Computed values

crystal; space group; system; method; remark; result
cobalt disilicide; Fm-3m; randomly located carbon interstitial defects (C_i), 2.9 defects/100 lattice sites, MLIP-chosen starting site; LDA on PBEsol geometries; "the interstitials may not be on their most stable site; not fully relaxed"; DOS at EF 0.26 states/(eV atom)
densified amorphous SiO2; -; reaction Si-O + HCl → Si-Cl + H-O of one molecule with one Si-O bond, at one 1.63 Å bond picked as typical, with the attacked Si bonded to 4 O, and the leaving O to 2 Si at an angle of 124° to the bond; r²SCAN on r²SCAN+rVV10 geometries; "barely checked against measurements; the glass is a bond-switching model; probably about 0.2 eV too low, to judge by coupled cluster on molecules; the attacked bond doesn't fully break"; "ETS (vs. free gas + empty glass) 2.58 eV; barrier height from the molecule's lowest-energy configuration adjacent to the bond 0.93 eV"
YAl3N4; Cm; Er on the Y site, ordered alloy, chemical potentials referenced to the elemental phases; rev-vdW-DF2 with HSE06 band edges; "the guest's 4f shell is frozen; not checked against measurements"; "midgap formation energy -0.04 eV; lowest-formation-energy charge state at midgap 0.00 e"
non-crystalline Ga-Zn oxide of metal composition Ga:Zn = 5:1; -; "Ga atom (bonded to 5 O; 2.48 Å from the defect) at an O vacancy holding two H (charge +2; as one H on metal and a hydroxyl; the missing O was bonded to 3 Ga; nearest metals Ga at 1.9 Å, Ga at 2.0 Å, Ga at 2.1 Å, Zn at 3.0 Å and Ga at 3.1 Å)"; LAK on r²SCAN geometries; "such values missed their lab check; a learned potential made the glass"; ⁷¹Ga quadrupolar coupling constant C_Q 15.1 MHz
ordered Ga0.125Al0.875N; Cm; Li on the Ga site, alloy with ordered site occupancies; hybrid DFT (HSE06); "a charge may not be stable; a further charge may be stable"; highest stable defect charge state 3 e
pristine (001) facet of m-HfO2; -; "F atom (bonded to C; F-C 1.36 Å; one of 3 alike) of intact adsorbed hexafluoroacetylacetone (enol), coverage = 0.95/nm2"; r²SCAN ΔSCF on r²SCAN+rVV10 geometries; "not checked against measurements; the surface is metastable, as it has a lower form; at best metastable, as a reacted form is lower; a bond of the surface opens"; "core-level F 1s binding-energy shift (relative to F bonded to C in gaseous Hhfac, F-C 1.35 Å) -1.06 eV; initial-state part of the F 1s shift (relative to F bonded to C in gaseous Hhfac, F-C 1.35 Å) 0.15 eV; final-state (screening) part of the F 1s shift (relative to F bonded to C in gaseous Hhfac, F-C 1.35 Å) -1.21 eV"
Cl-covered Ge(001)-2×1; -; "reaction SiH2Cl2(g) + Cl* → H* + SiHCl3(g) (exchange with a surface group; the two bonds swap partners) at a surface Ge atom, 2.56 nm² cell"; HSE06-D3(BJ)//r²SCAN+rVV10; not checked against measurements; "E_ads of the unreacted molecule (negative = bound) -0.32 eV; reaction energy after desorption of the gaseous product, relative to the separated reactants -0.26 eV; energy of the adsorbed products relative to the separated reactants, before desorption -0.51 eV; energy required to desorb the gaseous product 0.25 eV"
ordered AlSb0.125As0.875; F-43m; C on the Al site, ordered alloy, 16e, local environment 3As+1Sb, average bond 2.49 Å; DD-RSH-CAM; this method missed its lab check; "trap level Et − Ev (+/0) 1.24 eV; trap depth Ec − Et (+/0) 0.55 eV; trap level Et − Ev (0/-) 1.63 eV; trap depth Ec − Et (0/-) 0.15 eV"